compound, space group, case, theory, result, measured
La3Te2I2, R-3m, -, vdW-DF3-opt2, net magnetic moment 0.00 μB/atom, -
PbF2, P4/nmm, compare: structure, RPBE, band gap in RPBE 4.27 eV, PbF2 (phase not stated): band gap 5.8 eV (300 K)
MnGaF3, Cmcm, -, r2SCAN+U, formation energy -2.36 eV/atom, -
ordered CuSe0.5S1.5, P21/m, -, r2SCAN+rVV10, calculated band gap 0.00 eV, -